Simulation summary

formula; symmetry; case; functional; calculated minimum direct band gap [eV]; observed
Sc5InN6; Cmmm; under biaxial strain of +1.5% in the (100) plane, other dimensions fixed; PBE; 0.543; -
ordered Ge1.5Si1.5N4; C2; -0.5% [100] uniaxial strain; HSE06@PBE; 4.363; -
CaPbZrTiO6; Pm; biaxial ε∥ = +2%, (010) plane; SCAN; 3.409; -
MgTiO3; C2/m; +1% biaxial strain in the (001) plane; r2SCAN; 3.283; unstrained MgTiO3 (R-3): band gap = 3.7 eV (298 K)
Os2Si3; Pbcn; -; PBE0@PBE; 2.164; band gap = 2.3 eV (direct, approximate)
CuPt-ordered Ga2PAs; R3m; -; HSE06@PBE; 1.475; GaP0.5As0.5 (alloy, F-43m): smallest direct gap = 2.04 eV (polycrystal, 1e+17 carriers per cm³, 300 K, electroreflectance)
Ga5AlN6; R3; -; PBE; 2.300; -
Bi4O4Cl3Br; Amm2; biaxial ε∥ = +3%, (001) plane; HSE06@PBE; 3.287; -